[TASK on r2SCAN geometries] Ge-substituted InAs (F-43m, 1.56% Ge occupancy on the As site, 2.8×10²⁰ cm⁻³), periodically repeated neutral impurity, at the pure host's r2SCAN+rVV10 lattice constants, SOC not included (remark: not checked against measurements): distance of E_F below the VB edge = 0.112 eV, Fermi level position below the conduction band minimum = 0.744 eV
[DFT (PBEsol)] perovskite phase of SrTiO3, (001) film at +1% biaxial strain, space group Ima2, pseudocubic axes a ≤ b, single domain at 0 K and fixed strain (remark: the same calculation in r2SCAN+rVV10 missed its lab check; a very soft mode makes the permittivity uncertain normal to the film; the cell is polar, so this may be a frozen ferroelectric's response; omits the quantum motion that keeps real SrTiO3 non-polar): lowest principal static dielectric constant = 66.5, intermediate principal component of the diagonalized static dielectric tensor = 191, static relative permittivity ε_r (maximum principal value) = 248
[rev-vdW-DF2//r2SCAN+rVV10] amorphous Al2O3 with 7.2 F per nm², reaction Al* + F* + SiBr4(g) → AlBr* + SiFBr3(g) at a top Al atom (originally bonded to 2 O and 2 F), 1.11 nm² cell (remark: not checked against measurements; one patch of a glass that a learned potential made; the surface is metastable, as it has a lower form): reaction energy for uptake of the ligand = -0.22 eV
[r2SCAN + T-matrix and Boltzmann transport] diamond cubic Si, Ta_Si, defect charge -1, spin moment 2 μ_B, concentration 1·10²⁰ cm⁻³, neglecting scattering by free electrons and holes (remark: this method missed its lab check on dopants that give free carriers; leaves out scattering by the defect's spin or reorientation): phonon thermal conductivity at 200 K = 69.6 W/m-K, phonon thermal conductivity at 400 K = 44.3 W/m-K, phonon thermal conductivity at 600 K = 33.4 W/m-K
[r2SCAN meta-GGA] bulk ZnO (P63mc) in which gallium occupies 6.25% of the zinc positions (impurity density 2.6×10²¹ cm⁻³), without spin-orbit coupling, periodic arrangement of neutral dopant atoms, undoped bulk r2SCAN cell dimensions (remark: not checked against measurements): electron–dopant scattering potential (rms matrix element × cell volume) for states 0.60 Å⁻¹ apart and 1.05 eV from the band edge = 41 eV Å³
[HSE06 + Boltzmann transport with a constant mean free path] tetragonal NbSiAs (space group P4/nmm), geometry optimized at the r²SCAN level (remark: not checked against measurements): transverse ordinary magnetoresistance Δρ/ρ_0 (three-axis mean, B × mean free path = 100 T·nm) = 6.5 %, transverse ordinary magnetoresistance Δρ/ρ_0 (three-axis mean, B × mean free path = 1000 T·nm) = 180 %, longitudinal Lorentz-force magnetoresistance Δρ/ρ_0 (three-axis mean, B × mean free path = 100 T nm) = 2.6 %, longitudinal Lorentz-force magnetoresistance Δρ/ρ_0 (three-axis mean, B × mean free path = 1000 T nm) = 28 %
[r2SCAN meta-GGA] amorphous phase of In-Ga-Zn-O with 1:1:4 cation stoichiometry, O atom (bonded to 1 Ga and 2 Zn; 3.49 Å from the defect) at interstitial H (charge +1; as a hydroxyl; nearest metals Zn at 2.3 Å, Zn at 2.4 Å, Zn at 2.5 Å, Zn at 2.6 Å and In at 2.7 Å) (remark: such values missed their lab check; a learned potential made the glass): electric quadrupole coupling constant C_Q of the O-17 nucleus = 5.24 MHz, asymmetry parameter of the nuclear quadrupole interaction = 0.55
[r2SCAN meta-GGA] cubic RuAl (space group Pm-3m), Si substituting for Al at the (110) antiphase boundary, displacement vector 1/2[1-11], after lateral displacement from the ideal structure: Bader charge of Si at the site nearest the fault plane = 0.49 e, distance between silicon and its closest atom, for Si on the site nearest the fault plane = 2.427 Å, shortest bond length of Si in the bulk-like region away from the fault = 2.522 Å, relaxation volume far from the fault = -2.2 Å3
[HSE06 (partly with r2SCAN force constants) + T-matrix and Boltzmann transport] monoclinic HfO2, H_O, O_3c site, defect charge +1, scattering by carriers omitted, directional average (remark: the same calculation in r2SCAN missed its lab check on dopants that give free carriers; the defect's scattering is probably a little low; the host's anharmonic force constants fit less well than usual): lattice thermal conductivity (LTC) with 1 × 10^17 defects/cm^3 at T = 300 K = 13.1 W/m-K, κ_L at 300 K with 1 × 10¹⁸ defects/cm³ = 13.0 W/m-K, κ_L at 300 K with 1 × 10¹⁹ defects/cm³ = 12.9 W/m-K, 300 K lattice thermal conductivity at a defect density of 1E20 cm-3 = 12.1 W/m-K, lattice part of the thermal conductivity at 300 K with 1 × 10²¹ defects per cm³ = 8.37 W/m-K
[B2GP-PLYP-D3(BJ)//ωB97X-D3(BJ)] gas-phase ion-pair formation e⁻ + WMe5 → WMe4⁺ + CH3⁻ + e⁻ (remark: not checked against measurements): thermodynamic threshold energy at 0 K = 8.35 eV
[r2SCAN + T-matrix and Boltzmann transport] zinc blende GaAs, Te_As, defects of charge +1, ignoring scattering from mobile carriers (remark: this method missed its lab check on dopants that give free carriers; the defect's scattering is probably a little low): defect concentration for a 10% reduction in lattice thermal conductivity at 300 K = 3e+19 cm⁻³, defect concentration for a 50% reduction in lattice thermal conductivity at 300 K = 4.6e+20 cm⁻³
[scalar-relativistic r2SCAN] an isolated pair of neutral Ni and Mo atoms, lowest electronic state found, positive if the Mo end is positive: dipole moment at R = 2 Å = 1.30 D, dipole moment at R = 2.2 Å = 1.38 D
[r2SCAN with semicore states] amorphous InGaZnO4, Ga atom (bonded to 5 O at 1.88 to 1.96 Å), non-defective cell, melt-quench realization 1 (remark: such values missed their lab check; a learned potential made the glass): ⁷¹Ga quadrupolar coupling constant C_Q = 21.7 MHz
[r2SCAN+rVV10] polar orthorhombic (Pca21) Hf0.5Zr0.5O2 with Ba on 3.12% of the cation sites and compensating vacancies on 1.56% of the O sites, (111) film at +3% biaxial strain, one quasi-random Zr16Hf15BaO63 cell: CN_eff(O) = 3.2, mean bond distance of O to its bonded neighbours = 2.145 Å
[HSE06 hybrid DFT] hexagonal CdS, Sb_Cd, Δμ_i = 0 for all elements, relative to the elemental phases (remark: not checked against measurements): formation energy with the Fermi level at midgap = 2.02 eV, most stable charge state with the Fermi level at midgap = 1 e, defect formation energy at the valence band maximum (q = +3) = 0.17 eV, defect formation energy at the valence band maximum (q = +2) = 0.45 eV, defect formation energy at the valence band maximum (q = +1) = 0.90 eV
[HSE06 hybrid DFT] regular C-C bond with added H near the interface of SiO2 on the polar faces of 4H-SiC (model 4), interface 1 (SiO2 on the silicon face, (0001), of 4H-SiC), 1.1 Å into the 4H-SiC (remark: one site in one model; the passivant doesn't stay bonded at the defect; not checked against measurements): binding energy (positive if bound) relative to interstitial H 7.2 Å into the 4H-SiC (Fermi level at mid-gap of 4H-SiC) = 1.50 eV